Computed values

We ran BEEF-vdW on a (010) slab of Ti₄Mo (space group P2₁/m) (slab thickness = 8.7 Å) and found that its density of electronic states g(E) within roughly 0.2 eV on either side of the Fermi level is 1.501 states/eV per atom.

We ran SCAN+rVV10 on a (110) slab of WIr₂Al (space group P4/mmm) (slab thickness = 4.0 Å) and found that its density of electronic states g(E) within roughly 0.2 eV on either side of the Fermi level is 0.781 states/eV per atom.

We ran vdW-DF2 on a (101̄1) slab of YAlSi₂ (space group P3̄m1) (slab thickness = 13.5 Å) (remark: doubtful) and found that its density of electronic states g(E) within roughly 0.2 eV on either side of the Fermi level is 0.439 states/eV per atom.

We ran GGA-PBEsol on the (110) surface of Sc3PdNi2 (space group P4/mmm) (9.0 Å film) and found that its density of electronic states g(E) within roughly 0.2 eV on either side of the Fermi level is 0.666 states/eV per atom.

When a (100) slab of HfZrN₂ (space group Pmmn) (slab thickness = 14.1 Å) is calculated with DFT-LDA, the density of electronic states g(E) within roughly 0.2 eV on either side of the Fermi level is 0.424 states/eV per atom.

When BaNi2Si (space group Pmmn) is calculated with DFT-LDA, the density of electronic states g(E) within roughly 0.2 eV on either side of the Fermi level is 0.491 states/eV per atom.

When a (100) slab of SrPd₂Sb₂ (space group P4/nmm) (slab thickness = 11.6 Å) is calculated with r²SCAN+SOC, the density of electronic states g(E) within roughly 0.2 eV on either side of the Fermi level is 0.463 states/eV per atom.

When a (110)-oriented film of BaSr₂Zn (thickness t ≈ 8 Å (ordered-cell indices), La substitution at the outermost Ba sites) is calculated with optB88-vdW, the density of electronic states g(E) within roughly 0.2 eV on either side of the Fermi level is 1.175 states/eV per atom.

We ran HSE12s on a (100) slab of W₃Mo (space group I4/mmm) (slab thickness = 4.5 Å) (remark: doubtful) and found that its density of electronic states g(E) within roughly 0.2 eV on either side of the Fermi level is 0.728 states/eV per atom.

When a (112̄0) slab of Co₄Pd (space group R3̄m) (slab thickness = 6.3 Å) is calculated with HSEsol (remark: doubtful: the cells may be in different spin or electronic states, so their differences needn't come from the stated change), the density of electronic states g(E) within roughly 0.2 eV on either side of the Fermi level is 0.174 states/eV per atom, the spin polarization ratio near the Fermi energy is 51.40 % and the max. atomic spin moment m_s is 2.245 μ_B.

We ran HSE06 hybrid DFT on a (112̄0) slab of ruthenium trioxide (RuO₃) (space group P6₃22) (slab thickness = 9.4 Å) and found that its density of electronic states g(E) within roughly 0.2 eV on either side of the Fermi level is 0.293 states/eV per atom.

When the (100) surface of Pt4ZnAl3 (space group I4/mmm) (8.0 Å film) is calculated with r2SCAN meta-GGA (remark: doubtful), the density of electronic states g(E) within roughly 0.2 eV on either side of the Fermi level is 0.252 states/eV per atom.

When a (101)-oriented film of Y₃Rh₂Sn (thickness t ≈ 10 Å (ordered-cell indices), Pt substitution at the outermost Rh sites) is calculated with mBEEF, the density of electronic states g(E) within roughly 0.2 eV on either side of the Fermi level is 0.653 states/eV per atom.

We ran EV93 on a (100) slab of In₃Ga₂Te₅ (space group C2/m) (slab thickness = 10.9 Å) (remark: doubtful) and found that its density of electronic states g(E) within roughly 0.2 eV on either side of the Fermi level is 0.228 states/eV per atom.

We ran rMS-RPBEl on the (100) surface of La2Al2Ge (space group Cmcm) (8.2 Å film) (remark: doubtful: the cells may differ in a second way, such as a distortion that only some of them made, so their differences needn't come from the stated change) and found that its density of electronic states g(E) within roughly 0.2 eV on either side of the Fermi level is 0.521 states/eV per atom.

When a (101) slab of Ti₄Pd (space group I4/mmm) (slab thickness = 9.1 Å) is calculated with r2SCAN meta-GGA, the density of electronic states g(E) within roughly 0.2 eV on either side of the Fermi level is 1.273 states/eV per atom.

When MgSc₂Pd₄Sn (space group R3̄m) is calculated with r2SCAN meta-GGA, the density of electronic states g(E) within roughly 0.2 eV on either side of the Fermi level is 0.370 states/eV per atom.

When a (100) slab of La₃Co₂Si₂N₃ (space group I4/mmm) (slab thickness = 5.7 Å) is calculated with HSE06 hybrid DFT, the density of electronic states g(E) within roughly 0.2 eV on either side of the Fermi level is 0.280 states/eV per atom.

When the (110) surface of Ir4Co (space group I4/m) (4.2 Å film) is calculated with GGA-PBEsol, the density of electronic states g(E) within roughly 0.2 eV on either side of the Fermi level is 1.839 states/eV per atom, the spin polarization ratio near the Fermi energy is -12.97 % and the max. atomic spin moment m_s is 1.125 μ_B.

When a (100) slab of Ti₂Mo₆Al (space group C2/m) (slab thickness = 12.1 Å) is calculated with v2-sregTM, the density of electronic states g(E) within roughly 0.2 eV on either side of the Fermi level is 0.978 states/eV per atom.

We ran r2SCAN meta-GGA on Y₂RhSn (space group P2₁/m) and found that its density of electronic states g(E) within roughly 0.2 eV on either side of the Fermi level is 0.440 states/eV per atom.

When a sheet of NbMo3S4Se4 (space group Cm) (1 layer) is calculated with BEEF-vdW, the density of electronic states g(E) within roughly 0.2 eV on either side of the Fermi level is 0.340 states/eV per atom.

We ran DFT-LDA on a (0001) slab of Pt₂In₃ (space group P3̄m1) (slab thickness = 11.1 Å) and found that its density of electronic states g(E) within roughly 0.2 eV on either side of the Fermi level is 0.351 states/eV per atom.

When a (100) slab of LaNiAs₂ (space group P4/nmm) (slab thickness = 7.9 Å) is calculated with HSE06 hybrid DFT, the density of electronic states g(E) within roughly 0.2 eV on either side of the Fermi level is 0.442 states/eV per atom.

We ran r2SCAN meta-GGA on a (001) film of Ca2In2Bi3 (about 10 Å thick ({0001} on the underlying hexagonal axes), with Tl for the outermost In) and found that its density of electronic states g(E) within roughly 0.2 eV on either side of the Fermi level is 0.363 states/eV per atom.

When the (101) surface of CaMnSb2 (space group P4/nmm) (11.9 Å film) is calculated with optB86b-vdW (remark: not the ground state), the density of electronic states g(E) within roughly 0.2 eV on either side of the Fermi level is 0.573 states/eV per atom, the spin polarization ratio near the Fermi energy is -14.67 % and the max. atomic spin moment m_s is 2.754 μ_B.

When Ag₂Cu (space group P4/nmm) is calculated with rMS-RPBEl, the density of electronic states g(E) within roughly 0.2 eV on either side of the Fermi level is 0.281 states/eV per atom.

When a 2D form of WReSSe₃ (space group Pmn2₁) (1L nanosheet) is calculated with DFT-LDA (remark: doubtful: the cells may differ in a second way, such as a distortion that only some of them made, so their differences needn't come from the stated change), the density of electronic states g(E) within roughly 0.2 eV on either side of the Fermi level is 0.475 states/eV per atom.

We ran HSE12s on the (100) surface of Pt2NiCu3 (space group C2/m) (15.6 Å film) and found that its density of electronic states g(E) within roughly 0.2 eV on either side of the Fermi level is 0.366 states/eV per atom.

When Co₄PtNi (space group P6/mmm) is calculated with HSE06 hybrid DFT (remark: doubtful: the cells may be in different spin or electronic states, so their differences needn't come from the stated change), the density of electronic states g(E) within roughly 0.2 eV on either side of the Fermi level is 0.338 states/eV per atom, the spin polarization ratio near the Fermi energy is -38.63 % and the max. atomic spin moment m_s is 2.209 μ_B.

We ran vdW-DF2 on RuCo₂Ni₂Al₅ (space group Amm2) and found that its density of electronic states g(E) within roughly 0.2 eV on either side of the Fermi level is 0.512 states/eV per atom, its spin polarization ratio near the Fermi energy is 5.12 % and its max. atomic spin moment m_s is 0.273 μ_B.

When a (112̄0) slab of Pt₂Al₃ (space group P3̄m1) (slab thickness = 8.4 Å) is calculated with rMS-RPBEl, the density of electronic states g(E) within roughly 0.2 eV on either side of the Fermi level is 0.269 states/eV per atom.